{"formula": "PtSe2", "sg": "P63/m", "xc": "HSE06", "energy of formation [eV/atom]": -0.41}
{"formula": "CaAl", "sg": "Cmcm", "xc": "r²SCAN+rVV10", "density [g/cm³]": 2.06, "energy above competing phases [meV/atom]": 35, "cohesive energy [eV/atom]": 3.24, "states at Fermi level [per eV per atom]": 0.44}